Computed values

Compound	System	Theory	Remark	Result
clean Si(001)-(2×1)	reaction SiH2(g) → SiH2* (addition to dangling bonds; the Si atom bridges the two sites) at the two atoms of one dimer (bare Si and bare Si), surface supercell of 2.36 nm²	r2SCAN+rVV10	this method missed its lab check on barriers; no saddle was found	E_a from the start of the path 0.00 eV
α-cristobalite SiO2(101) terminated by 4.9 non-geminal single silanol groups per nm²	reaction O-H* + SiH3(NiPr2) → O-SiH3* + HNiPr2 (first ligand exchange), surface supercell of 1.63 nm²	HSE06-D3(BJ)//r2SCAN+rVV10	r2SCAN+rVV10 missed its lab check on barriers	E_a (relative to the adsorbed state) 0.38 eV; E_TS relative to separated reactants -0.47 eV; activation energy of the reverse reaction starting from the adsorbed products 0.75 eV; energetic span of the reaction path, desorption included (largest rise from any state to a later one) 0.44 eV